Computed values

When the trigonal Sc-Ru-Sn compound ScRu₃Sn₂(101̄0) surface [P3̄m1] (slab thickness = 7.8 Å) is calculated with PBEsol+DMFT, the computed electronic band gap is 0.00 eV.